ScAlO3 in R32, No. 155, uniaxially strained by +2.4% along [0001], zero transverse strain by PET-OMat-S (machine-learned potential) → E(ε) − E(0) 5.625 meV atom⁻¹, σ (uniaxial, tension positive) 7.196 GPa
SrLaZnNbO6 in F-43m, No. 216 by PBE → lowest ω_opt(Γ) (< 0 if imaginary) -226.7 cm-1